Relaxed structures from a DFT study of these cases:
- a Si vacancy with added 3 H near the interface of Si4O5N2 on Si(001)
- a Si vacancy near the interface of Si4O5N2 on Si(001)

They can include metastable forms and reference structures, such as a clean host or a free molecule. Learned potentials proposed many of the starting structures, and made any amorphous part.

A periodic cell (H9N22O54Si153, charge +1), relaxed in r2SCAN:
238
Lattice="11.5491 0 0 0 11.5491 0 -0.5436 -0.5228 28.8671" pbc="T T T"
O 10.924 7.282 0.142
O 3.33 11.323 0.344
O 0.431 11.356 0.319
Si 10.335 11.41 0.518
Si 9.314 3.827 0.554
O 5.172 6.024 0.613
Si 2.199 3.568 0.703
Si 4.598 7.535 0.675
Si 4.97 11.249 0.653
Si 5.187 3.281 0.852
Si 9.494 7.445 1.009
Si 2.302 7.59 1.044
Si 1.876 11.356 1.147
Si 9.595 1.788 1.82
O 5.597 8.076 1.844
Si 9.593 9.575 1.978
Si 5.501 5.234 2.056
Si 1.83 5.535 2.066
Si 5.513 1.458 2.158
Si 9.428 5.505 2.221
Si 1.874 1.828 2.27
Si 5.574 9.663 2.306
Si 1.858 9.43 2.407
Si 7.62 1.727 3.278
Si 11.385 1.864 3.431
Si 7.437 5.597 3.421
Si 7.658 9.655 3.408
Si 3.695 5.565 3.541
Si 11.437 5.565 3.451
Si 11.378 9.46 3.536
Si 3.737 1.726 3.667
Si 3.735 9.573 3.766
Si 7.547 7.608 4.714
Si 7.63 -0.059 4.835
Si 7.545 3.654 4.756
Si 11.399 7.505 4.833
Si 11.407 11.456 4.802
Si 11.424 3.709 4.88
Si 3.748 7.521 4.903
Si 3.753 3.69 4.952
Si 3.696 11.452 5.089
Si 9.527 -0.091 6.21
Si 9.466 3.714 6.185
Si 1.781 7.544 6.207
Si 9.453 7.546 6.154
Si 5.698 7.564 6.207
Si 1.713 -0.104 6.277
Si 5.72 -0.108 6.258
Si 1.793 3.692 6.263
Si 5.704 3.676 6.256
Si 9.5 9.497 7.524
Si 1.781 1.791 7.64
Si 9.521 1.808 7.59
Si 1.799 5.642 7.601
Si 5.713 5.641 7.583
Si 9.477 5.647 7.558
Si 1.756 9.485 7.557
Si 5.683 9.491 7.578
Si 5.703 1.775 7.652
Si -0.14 5.657 8.947
Si 3.756 5.654 8.936
Si -0.143 9.502 8.927
Si 3.705 9.515 8.88
Si 7.61 9.511 8.935
Si -0.126 1.793 8.989
Si 3.735 1.766 8.957
Si 7.638 1.778 9
Si 7.606 5.657 8.978
Si 3.712 -0.164 10.314
Si -0.113 -0.149 10.343
Si -0.114 3.722 10.31
Si 3.745 3.703 10.284
Si 7.619 3.723 10.32
Si -0.115 7.61 10.302
Si 3.728 7.625 10.266
Si 7.627 7.611 10.311
Si 7.627 -0.155 10.368
Si 5.675 3.725 11.633
Si 5.666 7.716 11.6
Si 1.812 -0.17 11.73
Si 5.641 -0.108 11.658
Si 1.822 3.701 11.652
Si 9.539 3.68 11.685
Si 1.815 7.606 11.665
Si 9.549 7.621 11.7
Si 9.56 -0.205 11.766
Si 5.64 5.75 12.819
Si 5.589 1.81 13.026
Si 1.816 5.644 12.965
Si 9.594 5.65 12.951
Si 1.774 1.789 13.054
Si 9.469 1.758 13.06
Si 5.751 9.588 13.087
Si 9.641 9.437 13.232
Si 1.871 9.467 13.15
Si 7.584 5.783 14.07
Si 3.79 5.801 14.242
Si -0.166 1.673 14.415
Si 7.502 1.723 14.389
Si 3.676 1.951 14.436
Si -0.066 5.599 14.397
Si 3.854 9.597 14.469
Si 7.664 9.638 14.544
Si 0.056 9.255 14.68
Si 7.226 3.853 15.273
Si 7.717 7.56 15.604
Si 3.481 4.008 15.712
Si 4.031 7.625 15.742
Si -0.152 -0.243 15.844
Si 3.773 0.026 15.779
Si 11.133 3.569 15.751
Si 7.652 -0.002 16.084
Si 0.318 7.299 16.253
Si 1.312 4.888 16.6
Si 8.947 3.846 16.737
H 2.891 7.524 16.679
Si 5.552 4.49 16.8
Si 9.635 7.031 16.834
Si 5.938 6.82 16.918
Si 1.779 0.322 16.968
H 1.744 1.819 17.001
Si 5.577 0.005 17.291
N 9.205 5.392 17.421
Si 9.687 -0.079 17.509
O 8.237 2.765 17.823
O 0.984 8.073 17.772
O 5.305 10.123 18.124
O 5.944 3.946 18.351
N 5.615 1.329 18.487
H 3.186 3.921 18.529
O 6.237 6.981 18.528
N 9.727 7.544 18.522
O 9.476 10.169 18.474
O 10.197 1.086 18.587
Si 6.835 2.608 18.647
O 2.259 3.69 18.665
Si 9.559 5.91 18.977
Si 1.591 8.571 19.147
O 3.22 8.698 19.216
Si 1.815 0.019 19.271
Si 4.336 9.908 19.422
O 10.985 5.261 19.456
Si 9.354 8.892 19.464
N 3.509 -0.13 19.628
Si 4.532 1.249 19.865
N 1.015 1.511 19.947
Si 7.072 7.029 19.914
N 1.053 10.058 19.858
Si 10.832 1.33 20.071
Si 1.965 2.97 20.128
N 7.768 8.615 20.051
O 7.333 2.323 20.159
N 8.361 5.828 20.158
O 1.297 7.016 20.383
N 3.494 2.455 20.696
O 5.301 9.567 20.68
O 7.477 -0.362 20.755
Si 0.271 5.506 20.791
O 10.368 9.018 20.789
O 10.125 2.52 20.925
O 10.596 0.017 20.984
O 1.273 4.232 21.005
H 6.06 6.82 20.951
H 2.037 7.078 21.01
Si 6.904 9.694 21.036
Si -0.108 10.202 21.148
Si 7.032 1.128 21.247
N 5.359 1.048 21.409
Si 8.909 5.599 21.764
N 10.679 5.827 22.023
H 2.919 0.424 22.155
Si 3.891 1.518 22.164
Si 9.222 2.643 22.299
O 8.551 4.113 22.278
O 8.017 1.56 22.453
O 8.044 6.701 22.557
O 7.163 9.257 22.588
O 0.665 10.32 22.582
Si 7.16 7.81 23.331
O 5.59 7.37 23.391
O 10.152 2.468 23.595
O 3.943 2.009 23.708
Si 10.92 6.145 23.725
H 1.041 4.554 23.826
O 10.786 7.735 24.031
Si 1.027 10.854 24.118
N 0.832 5.436 24.283
O 3.209 8.08 24.338
O 2.515 -0.096 24.415
H 7.033 4.371 24.358
O 9.596 5.532 24.443
O 0.028 0.51 24.495
Si 4.681 7.497 24.726
Si 10.514 1.639 24.937
N 7.804 7.756 24.917
Si 3.575 1.007 24.982
N 0.864 9.461 25.09
N 7.068 4.96 25.178
Si 8.344 6.088 25.327
Si 10.89 8.738 25.32
O 4.561 6.025 25.428
O 9.778 9.899 25.421
O 4.919 0.25 25.457
Si 2.177 8.487 25.548
O 9.247 0.908 25.627
N 5.359 8.626 25.832
O -0.431 2.718 25.968
Si 1.328 5.52 25.956
N 7.279 10.555 26.045
Si 7.043 8.836 26.05
O 3.02 1.918 26.192
Si 5.708 5.14 26.202
O 1.784 7.05 26.188
Si 8.913 11.001 26.262
O 2.45 4.433 26.38
Si 5.943 -0.083 26.69
O 10.877 7.879 26.68
O 2.934 9.358 26.668
N 5.082 3.663 26.816
N 8.852 6.154 26.941
Si 3.389 3.277 27.044
N -0.018 5.221 26.991
Si 4.436 9.104 27.192
O 6.499 1.301 27.328
Si -0.39 3.575 27.343
O 6.286 6.033 27.438
Si 10.448 6.487 27.411
O 7.446 8.377 27.561
O 9.259 10.98 27.847
N 5.099 10.533 27.9
Si 6.066 2.75 27.96
Si 7.622 6.793 27.967
O 9.824 3.519 28.212
O 4.372 7.886 28.232
O 0.694 2.841 28.273
O 7.398 3.461 28.537
H 1.233 7.294 28.553
N 3.18 2.999 28.758

A periodic cell (H9N22O54Si153, charge +1), relaxed in r2SCAN:
238
Lattice="11.5491 0 0 0 11.5491 0 -0.5436 -0.5228 28.8671" pbc="T T T"
O 10.896 7.292 0.132
O 3.306 11.32 0.338
O 0.411 11.356 0.313
Si 9.286 3.815 0.535
Si 10.316 11.403 0.509
O 5.129 6.022 0.605
Si 4.946 11.245 0.643
Si 2.165 3.565 0.713
Si 4.567 7.539 0.668
Si 5.147 3.271 0.851
Si 9.471 7.453 1.008
Si 2.275 7.596 1.044
Si 1.855 11.357 1.145
Si 9.576 1.784 1.814
O 5.581 8.078 1.826
Si 5.473 5.232 2.044
Si 9.578 9.578 1.982
Si 1.812 5.539 2.066
Si 5.493 1.451 2.156
Si 9.417 5.501 2.201
Si 1.855 1.824 2.277
Si 5.56 9.663 2.296
Si 1.841 9.435 2.411
Si 7.603 1.726 3.275
Si 11.364 1.862 3.432
Si 7.422 5.596 3.401
Si 11.42 5.568 3.444
Si 7.641 9.658 3.407
Si 3.679 5.572 3.537
Si 11.363 9.466 3.541
Si 3.723 1.726 3.67
Si 3.724 9.579 3.764
Si 7.533 3.66 4.746
Si 7.537 7.605 4.705
Si 7.617 -0.056 4.84
Si 11.389 7.508 4.83
Si 11.395 11.46 4.811
Si 3.741 3.697 4.946
Si 11.411 3.713 4.874
Si 3.74 7.527 4.899
Si 3.689 11.456 5.096
Si 9.445 7.549 6.148
Si 9.514 -0.086 6.219
Si 5.693 3.692 6.245
Si 9.455 3.723 6.178
Si 1.774 7.552 6.204
Si 5.691 7.57 6.202
Si 1.706 -0.094 6.284
Si 5.712 -0.098 6.271
Si 1.782 3.702 6.257
Si 9.497 9.493 7.526
Si 1.776 1.808 7.642
Si 5.699 1.804 7.649
Si 9.514 1.823 7.589
Si 1.796 5.652 7.597
Si 5.707 5.65 7.582
Si 9.474 5.654 7.555
Si 1.757 9.491 7.559
Si 5.683 9.492 7.582
Si -0.14 5.67 8.945
Si 3.752 5.666 8.936
Si -0.141 9.506 8.927
Si 3.705 9.516 8.889
Si 7.611 9.505 8.941
Si -0.132 1.817 8.99
Si 3.734 1.796 8.956
Si 7.632 1.815 8.998
Si 7.604 5.668 8.974
Si -0.112 -0.134 10.328
Si 3.725 -0.141 10.295
Si 7.616 -0.134 10.333
Si -0.108 3.747 10.321
Si 3.749 3.727 10.3
Si 7.637 3.755 10.339
Si -0.104 7.617 10.309
Si 3.727 7.625 10.283
Si 7.625 7.603 10.327
Si 5.652 -0.126 11.644
Si 5.687 3.747 11.642
Si 5.663 7.691 11.624
Si 1.826 -0.147 11.697
Si 9.537 -0.14 11.719
Si 1.822 3.728 11.673
Si 9.561 3.763 11.719
Si 1.816 7.6 11.693
Si 9.56 7.636 11.703
Si 5.642 5.74 12.883
Si 1.798 1.797 13.043
Si 5.643 1.797 12.983
Si 9.493 1.808 13.04
Si 1.856 5.646 13.034
Si 9.675 5.721 13.046
Si 1.899 9.506 13.114
Si 5.717 9.572 13.089
Si 9.557 9.514 13.153
Si 7.617 5.843 14.099
Si 3.8 5.787 14.348
Si -0.149 1.736 14.405
Si 7.54 1.768 14.37
Si 3.746 1.862 14.375
Si 0.04 5.648 14.548
Si -0.022 9.447 14.498
Si 3.845 9.457 14.502
Si 7.626 9.646 14.537
Si 7.342 3.893 15.282
Si 3.827 -0.056 15.718
Si 3.697 3.837 15.697
Si 7.599 7.597 15.666
Si -0.169 -0.168 15.818
Si -0.295 3.578 15.835
Si 3.672 7.552 15.899
Si 7.671 0.034 16.041
Si 0.146 7.631 16.006
Si 9.05 3.875 16.762
Si 5.661 4.509 16.818
Si 1.833 0.269 16.884
Si 1.7 4.144 16.935
Si 5.739 6.871 16.914
Si 9.569 7.126 16.859
H 1.851 1.777 16.974
Si 5.62 0.07 17.248
N 9.294 5.439 17.404
H 1.575 5.559 17.357
Si 9.669 -0.084 17.494
O 0.916 8.195 17.573
O 8.311 2.812 17.843
O 5.419 10.204 18.116
N 5.638 1.398 18.449
O 6.038 3.996 18.389
O 6.179 6.992 18.515
O 9.464 10.158 18.455
O 10.174 1.07 18.586
N 9.781 7.55 18.553
Si 6.903 2.636 18.65
O 2.301 3.626 18.655
H 3.213 3.965 18.702
Si 1.636 8.9 18.767
Si 9.618 5.91 18.989
O 3.23 8.844 18.967
Si 1.841 0.077 19.199
Si 4.385 9.98 19.346
O 10.994 5.197 19.504
Si 9.355 8.889 19.47
N 3.535 -0.07 19.564
Si 4.561 1.299 19.826
N 1.042 10.143 19.758
N 0.991 1.486 19.883
Si 7.058 6.996 19.873
N 7.764 8.584 20.032
Si 10.8 1.312 20.066
O 7.398 2.264 20.143
N 8.359 5.804 20.123
Si 1.917 2.89 20.189
O 5.269 9.551 20.632
N 3.484 2.461 20.678
O 1.277 6.667 20.692
O 7.455 11.137 20.744
O 10.389 9.028 20.774
O 10.117 2.497 20.936
Si 0.24 5.39 20.895
H 6.064 6.788 20.929
O 10.604 0.008 20.991
Si 6.876 9.644 21.012
O 1.165 4.026 21.069
Si -0.083 10.198 21.11
Si 7.051 1.087 21.231
N 5.373 1.083 21.37
H 1.918 6.827 21.394
Si 8.84 5.528 21.75
H 2.945 0.399 22.113
Si 3.904 1.504 22.143
N 10.577 5.687 22.067
Si 9.191 2.614 22.301
O 8.436 4.042 22.251
O 8.03 1.483 22.451
O 0.724 10.307 22.52
O 7.984 6.632 22.557
O 7.109 9.198 22.563
Si 7.111 7.756 23.319
O 5.54 7.324 23.388
O 10.118 2.479 23.605
O 3.931 1.99 23.686
Si 10.844 6.081 23.735
H 0.934 4.474 23.874
O 10.734 7.683 24.012
Si 1.013 10.832 24.079
N 0.774 5.389 24.284
O 3.169 8.057 24.322
O 2.491 -0.105 24.394
O -0.007 0.483 24.425
H 6.983 4.345 24.385
O 9.536 5.484 24.488
Si 4.638 7.477 24.723
Si 10.502 1.617 24.923
N 7.755 7.73 24.908
Si 3.552 0.996 24.968
N 0.822 9.434 25.042
N 7.012 4.944 25.197
Si 8.288 6.067 25.346
Si 10.848 8.705 25.287
O 4.896 0.243 25.442
O 4.51 6.018 25.449
O 9.741 9.871 25.397
Si 2.133 8.465 25.526
O 9.241 0.883 25.621
N 5.316 8.621 25.815
O -0.414 2.675 25.961
Si 1.279 5.497 25.951
Si 7.001 8.824 26.036
N 7.25 10.545 26.033
O 2.989 1.909 26.172
Si 5.657 5.134 26.221
O 1.736 7.029 26.166
Si 8.89 10.977 26.25
O 2.402 4.414 26.385
O 2.885 9.344 26.644
Si 5.917 -0.09 26.68
O 10.84 7.856 26.654
N 5.038 3.652 26.823
Si 3.348 3.261 27.043
N -0.066 5.199 26.991
N 8.803 6.149 26.957
Si 4.39 9.102 27.174
O 6.47 1.295 27.32
Si -0.427 3.547 27.332
Si 10.406 6.476 27.404
O 6.242 6.031 27.452
O 7.399 8.375 27.551
O 9.24 10.952 27.835
N 5.059 10.53 27.881
Si 6.027 2.738 27.963
Si 7.577 6.798 27.978
O 9.756 3.464 28.15
O 4.328 7.888 28.22
O 0.638 2.836 28.301
O 7.347 3.457 28.557
H 1.202 7.301 28.554
N 3.138 2.979 28.754

A periodic cell (H9N22O54Si153, charge +2, net moment 1 μB), relaxed in r2SCAN:
238
Lattice="11.5491 0 0 0 11.5491 0 -0.5436 -0.5228 28.8671" pbc="T T T"
O 10.876 7.349 0.084
O 3.301 11.331 0.344
O 0.415 11.37 0.317
Si 9.268 3.818 0.541
Si 10.318 11.395 0.498
O 5.103 6.037 0.606
Si 4.941 11.261 0.646
Si 2.162 3.578 0.74
Si 4.547 7.557 0.673
Si 5.133 3.276 0.857
Si 9.472 7.471 1.004
Si 2.261 7.615 1.063
Si 1.853 11.372 1.155
Si 9.57 1.785 1.807
O 5.578 8.095 1.818
Si 5.466 5.247 2.04
Si 9.582 9.59 1.991
Si 1.819 5.556 2.085
Si 5.491 1.463 2.166
Si 9.43 5.516 2.196
Si 1.856 1.834 2.295
Si 5.563 9.678 2.293
Si 1.842 9.456 2.428
Si 7.604 1.741 3.278
Si 11.359 1.875 3.434
Si 7.427 5.617 3.39
Si 7.641 9.677 3.412
Si 3.687 5.595 3.55
Si 11.424 5.583 3.454
Si 11.365 9.486 3.554
Si 3.726 1.744 3.682
Si 3.733 9.603 3.771
Si 7.539 3.684 4.744
Si 7.543 7.624 4.705
Si 11.398 -0.068 4.821
Si 7.62 -0.036 4.848
Si 11.396 7.526 4.837
Si 11.413 3.727 4.879
Si 3.751 7.552 4.907
Si 3.747 3.718 4.954
Si 3.699 -0.072 5.11
Si 9.451 7.572 6.15
Si 9.519 -0.062 6.227
Si 5.701 3.72 6.249
Si 9.459 3.746 6.181
Si 1.784 7.577 6.208
Si 5.701 7.598 6.209
Si 1.713 -0.067 6.294
Si 5.72 -0.067 6.287
Si 1.788 3.725 6.261
Si 9.509 9.517 7.529
Si 9.521 1.849 7.597
Si 1.806 5.677 7.6
Si 5.716 5.678 7.586
Si 9.486 5.68 7.555
Si 1.769 9.516 7.563
Si 5.695 9.521 7.592
Si 1.786 1.837 7.654
Si 5.708 1.84 7.664
Si -0.128 5.703 8.947
Si 3.761 5.697 8.944
Si -0.127 9.538 8.93
Si 3.715 9.549 8.897
Si 7.627 9.536 8.946
Si 3.742 1.834 8.975
Si -0.124 1.852 8.999
Si 7.645 1.85 9.011
Si 7.617 5.696 8.972
Si -0.099 -0.101 10.331
Si 3.731 -0.109 10.307
Si 7.632 -0.102 10.338
Si -0.094 3.787 10.328
Si 3.761 3.771 10.323
Si 7.668 3.796 10.35
Si -0.091 7.65 10.31
Si 7.64 7.629 10.322
Si 3.735 7.657 10.29
Si 5.667 -0.103 11.645
Si 5.719 3.769 11.646
Si 5.681 7.707 11.618
Si 1.831 -0.096 11.712
Si 9.554 -0.089 11.722
Si 1.826 3.778 11.694
Si 9.591 3.821 11.743
Si 1.825 7.646 11.704
Si 9.571 7.672 11.696
Si 5.688 5.763 12.886
Si 5.681 1.816 12.981
Si 9.541 1.858 13.049
Si 1.819 1.85 13.063
Si 1.851 5.707 13.059
Si 9.722 5.792 13.077
Si 1.872 9.552 13.128
Si 5.73 9.584 13.081
Si 9.549 9.553 13.13
Si 7.66 5.875 14.121
Si 3.829 5.735 14.318
Si 7.587 1.792 14.36
Si -0.117 1.858 14.442
Si 3.788 1.917 14.363
Si -0.069 9.561 14.504
Si 3.843 9.564 14.477
Si 7.638 9.69 14.534
Si 0.07 5.765 14.631
Si 7.402 3.909 15.279
Si 3.857 0.021 15.723
Si 3.765 3.85 15.741
Si 7.588 7.654 15.685
Si -0.15 -0.062 15.838
Si 3.913 7.576 15.773
Si -0.184 3.723 15.884
Si 7.71 0.061 16.035
Si 0.055 7.801 16.081
H 2.698 7.362 16.593
Si 9.122 3.886 16.736
Si 5.739 4.475 16.844
Si 1.875 -0.148 16.874
Si 5.814 6.826 16.946
Si 9.513 7.123 16.866
H 1.932 1.909 17.053
Si 1.86 3.436 17.063
Si 5.671 0.088 17.227
N 9.232 5.478 17.438
Si 9.693 -0.08 17.522
O 0.847 8.278 17.543
O 8.413 2.816 17.825
O 5.486 10.214 18.076
N 5.721 1.413 18.423
O 6.172 4.002 18.406
O 9.505 10.087 18.422
Si 7.001 2.618 18.63
O 6.128 6.988 18.557
O 10.129 1.054 18.689
O 2.08 3.812 18.669
N 9.944 7.483 18.725
H 10.964 7.585 18.663
Si 1.614 8.732 18.937
O 3.244 8.901 18.857
Si 1.876 0.051 19.137
Si 9.546 5.766 19.052
Si 4.389 9.99 19.26
N 3.586 -0.039 19.491
O 10.777 4.82 19.536
Si 9.351 8.937 19.561
Si 4.602 1.329 19.773
N 1.065 1.506 19.804
N 1.043 10.189 19.752
Si 6.991 6.977 19.912
O 1.27 7.449 19.895
Si 2.011 2.949 20.043
N 7.769 8.534 20.017
Si 10.929 1.342 20.059
O 7.548 2.203 20.105
N 8.271 5.768 20.155
N 3.54 2.48 20.616
O 5.264 9.534 20.564
H 1.748 7.4 20.728
O 7.479 11.079 20.685
O 10.35 9.176 20.835
O 10.328 2.722 21.047
Si -0.371 4.329 21.021
H 6.009 6.816 20.981
Si 6.845 9.613 20.978
O 10.676 0.155 21.1
O 1.165 3.89 21.128
Si -0.029 10.293 21.116
Si 7.093 1.034 21.164
N 5.427 1.104 21.322
Si 8.692 5.465 21.803
H 2.997 0.384 22.051
Si 3.932 1.511 22.088
N 10.451 5.425 22.088
O 8.275 3.956 22.263
O 8.12 1.362 22.385
Si 9.133 2.597 22.413
O 7.082 9.168 22.526
O 0.76 10.325 22.526
O 7.913 6.602 22.592
Si 7.054 7.76 23.346
O 5.489 7.333 23.397
O 3.941 1.976 23.64
H 1.455 5.202 23.635
O 10.077 2.493 23.676
Si 10.801 6.008 23.729
O 10.656 7.641 23.864
Si 1.02 10.82 24.09
N 0.721 5.362 24.316
O 3.119 8.027 24.337
O 2.492 -0.111 24.398
O -0.012 0.473 24.419
H 6.92 4.336 24.398
O 9.504 5.463 24.528
Si 4.591 7.471 24.742
Si 3.557 1.005 24.942
N 7.715 7.726 24.92
Si 10.51 1.584 24.974
N 0.781 9.388 25
N 6.968 4.941 25.203
Si 10.794 8.657 25.166
O 9.703 9.839 25.324
O 4.905 0.261 25.426
Si 8.241 6.059 25.369
O 4.474 6.007 25.453
Si 2.088 8.44 25.546
O 9.233 0.848 25.625
N 5.274 8.623 25.82
O -0.403 2.624 26.009
Si 1.248 5.485 25.978
N 7.232 10.533 26.035
O 2.984 1.918 26.142
Si 6.957 8.819 26.055
Si 5.619 5.131 26.238
O 1.742 7.008 26.223
Si 8.882 10.93 26.234
O 2.379 4.413 26.413
O 10.787 7.777 26.511
O 2.838 9.362 26.633
Si 5.906 -0.081 26.678
N 5.018 3.645 26.832
Si 3.329 3.252 27.047
N -0.117 5.179 26.972
N 8.748 6.131 26.975
Si 4.342 9.124 27.174
O 6.469 1.299 27.323
Si -0.449 3.532 27.355
Si 10.361 6.463 27.372
O 6.199 6.039 27.46
O 7.362 8.37 27.565
O 9.263 10.884 27.811
N 5.031 10.547 27.87
Si 6.012 2.737 27.973
Si 7.536 6.795 28.003
O 9.715 3.445 28.133
O 4.285 7.913 28.222
O 0.606 2.858 28.353
O 7.32 3.471 28.578
H 1.176 7.317 28.577
N 3.122 2.966 28.757

A periodic cell (H9N22O54Si153, charge +5), relaxed in r2SCAN:
238
Lattice="11.5491 0 0 0 11.5491 0 -0.5436 -0.5228 28.8671" pbc="T T T"
O 10.895 7.306 0.163
O 0.378 11.347 0.329
O 3.295 11.334 0.368
Si 10.278 11.428 0.474
Si 2.179 3.545 0.616
Si 9.275 3.856 0.56
O 5.161 6.022 0.602
Si 4.577 7.534 0.639
Si 4.942 11.284 0.606
Si 5.19 3.278 0.787
Si 9.445 7.446 0.986
Si 2.269 7.577 0.99
Si 1.825 11.352 1.125
Si 9.536 1.797 1.81
O 5.563 8.098 1.814
Si 5.467 5.234 2.039
Si 1.772 5.518 2.019
Si 9.514 9.578 1.95
Si 5.488 1.481 2.158
Si 9.355 5.522 2.232
Si 1.811 1.843 2.251
Si 5.527 9.664 2.316
Si 1.792 9.389 2.384
Si 7.584 1.718 3.271
Si 11.324 1.859 3.404
Si 11.383 5.546 3.409
Si 7.378 5.595 3.421
Si 7.607 9.659 3.404
Si 3.626 5.529 3.487
Si 11.3 9.469 3.493
Si 3.682 1.717 3.621
Si 3.652 9.558 3.737
Si 7.484 3.648 4.739
Si 7.485 7.607 4.699
Si 7.574 -0.066 4.83
Si 11.347 7.491 4.792
Si 11.345 11.443 4.785
Si 3.682 3.678 4.925
Si 11.359 3.706 4.861
Si 3.69 7.486 4.864
Si 3.636 11.432 5.058
Si 9.395 7.529 6.115
Si 1.647 -0.114 6.245
Si 9.461 -0.106 6.198
Si 1.727 3.674 6.228
Si 5.635 3.66 6.211
Si 9.4 3.697 6.158
Si 1.719 7.531 6.163
Si 5.63 7.547 6.17
Si 5.653 11.422 6.225
Si 5.629 5.619 7.538
Si 9.409 5.628 7.523
Si 1.707 9.467 7.518
Si 5.609 9.468 7.541
Si 9.439 9.466 7.493
Si 1.711 1.777 7.608
Si 5.616 1.764 7.594
Si 9.441 1.796 7.566
Si 1.734 5.624 7.56
Si 3.67 1.751 8.908
Si 7.529 1.762 8.941
Si 11.345 1.777 8.944
Si 3.686 5.631 8.898
Si 7.522 5.628 8.931
Si 11.341 5.634 8.903
Si 3.641 9.484 8.854
Si 7.532 9.463 8.892
Si 11.346 9.476 8.881
Si 3.676 3.676 10.24
Si 3.65 7.587 10.237
Si -0.186 -0.169 10.281
Si 3.655 -0.174 10.255
Si 7.519 -0.18 10.28
Si -0.19 3.699 10.269
Si 7.513 3.693 10.272
Si -0.179 7.58 10.252
Si 7.518 7.562 10.278
Si 1.751 -0.177 11.642
Si 5.567 -0.183 11.62
Si 9.441 -0.172 11.645
Si 1.756 3.648 11.596
Si 5.585 3.688 11.619
Si 9.438 3.663 11.617
Si 1.737 7.554 11.636
Si 5.56 7.642 11.609
Si 9.463 7.597 11.621
Si 1.75 5.565 12.922
Si 9.488 5.63 12.876
Si 5.505 5.685 12.866
Si 1.734 1.746 13.011
Si 5.581 1.731 12.961
Si 9.409 1.746 13.003
Si 1.798 9.471 13.037
Si 5.609 9.518 13.087
Si 9.428 9.485 13.055
Si 7.497 5.796 14.051
Si -0.156 5.437 14.29
Si 3.627 5.654 14.335
Si -0.216 1.672 14.361
Si 7.47 1.735 14.362
Si 3.686 1.769 14.35
Si -0.147 9.418 14.367
Si 3.69 9.451 14.495
Si 7.543 9.638 14.507
Si 7.293 3.872 15.273
Si -0.042 7.386 15.514
Si 7.469 7.575 15.602
Si 3.668 3.715 15.703
Si -0.219 -0.239 15.786
Si 3.728 -0.101 15.789
Si 11.191 3.539 15.781
Si 3.605 7.479 15.822
Si 7.615 0.003 16.04
Si 9.014 3.856 16.742
Si 9.498 7.053 16.688
Si 5.608 4.441 16.824
Si 1.725 0.072 17.014
H 1.706 1.71 16.994
Si 1.706 3.388 16.959
Si 5.676 6.801 16.966
Si 5.574 0.004 17.277
N 9.27 5.449 17.4
Si 9.663 -0.027 17.467
H 1.643 7.764 17.522
O 8.295 2.773 17.794
O 1.198 8.338 18.185
O 5.358 10.134 18.187
H 10.942 7.853 18.304
N 5.626 1.367 18.42
O 6.041 3.973 18.369
N 9.938 7.651 18.442
O 9.499 10.218 18.445
O 10.241 1.124 18.518
O 1.954 3.647 18.543
O 6.165 6.998 18.541
Si 6.891 2.608 18.619
Si 9.7 5.936 18.948
Si 1.819 -0.001 19.405
O 11.138 5.409 19.433
Si 9.366 8.992 19.475
Si 4.486 10.052 19.544
N 3.542 -0.088 19.602
O 3.408 8.629 19.644
Si 1.638 8.476 19.735
Si 4.543 1.357 19.803
Si 7.098 7.037 19.885
Si 10.829 1.355 20.033
N 1.022 1.501 19.965
H 3.913 7.875 20.002
N 7.788 8.642 19.977
O 7.398 2.305 20.109
Si 1.923 3.031 20.07
N 8.475 5.937 20.091
N 1.197 10.073 20.176
N 3.48 2.522 20.59
O 1.319 7.111 20.572
O 7.534 -0.321 20.764
Si 0.415 5.677 20.817
O 10.388 9.061 20.769
O 5.404 9.639 20.787
O 10.541 0.029 20.904
O 10.135 2.549 20.872
H 6.117 6.822 20.949
O 1.343 4.316 20.957
Si 7.023 9.729 21.069
Si 7.051 1.172 21.238
N 5.365 1.135 21.336
Si -0.146 10.274 21.27
Si 8.994 5.657 21.738
N 10.736 5.889 22.009
H 2.907 0.504 22.085
Si 3.887 1.594 22.104
O 8.596 4.163 22.192
Si 9.247 2.687 22.263
O 8.015 1.632 22.442
O 8.063 6.727 22.5
O 7.323 9.271 22.585
O 0.464 10.45 22.739
O 5.616 7.465 23.346
Si 7.21 7.822 23.328
O 10.187 2.463 23.54
O 3.96 2.043 23.655
Si 10.952 6.179 23.724
H 1.104 4.606 23.822
O 10.813 7.763 24.061
Si 0.985 10.941 24.238
H 7.062 4.362 24.334
N 0.846 5.462 24.299
O 3.211 8.126 24.326
O 2.507 -0.049 24.37
O 9.609 5.553 24.403
O 0.062 0.62 24.706
Si 4.686 7.533 24.681
Si 3.577 1.043 24.933
N 7.824 7.75 24.914
Si 10.454 1.71 24.953
N 7.089 4.959 25.149
N 0.861 9.513 25.15
O 4.582 6.042 25.348
Si 8.368 6.081 25.312
Si 10.89 8.775 25.343
O 4.905 0.27 25.429
O 9.774 9.937 25.398
Si 2.185 8.529 25.543
O 9.168 0.946 25.567
N 5.368 8.629 25.818
O 10.915 2.855 25.978
Si 1.336 5.568 25.962
Si 7.05 8.837 26.035
N 7.263 10.556 26.02
O 3.012 1.96 26.136
Si 5.711 5.158 26.143
O 1.788 7.098 26.195
Si 8.887 11.036 26.214
O 2.464 4.488 26.393
Si 5.932 -0.074 26.651
O 10.849 7.936 26.718
O 2.948 9.399 26.662
N 5.082 3.683 26.777
N 8.86 6.148 26.933
Si 3.391 3.302 26.992
N 0.001 5.282 27.019
Si 4.443 9.109 27.166
O 6.492 1.304 27.295
Si -0.416 3.65 27.354
O 6.271 6.044 27.398
Si 10.443 6.529 27.422
O 7.45 8.383 27.549
O 9.237 11.039 27.808
Si 6.079 2.765 27.891
Si 7.608 6.792 27.93
N 5.091 10.548 27.887
O 0.714 2.828 28.164
O 4.361 7.898 28.217
O 9.909 3.639 28.382
O 7.427 3.462 28.453
H 1.196 7.315 28.51
N 3.181 2.988 28.724
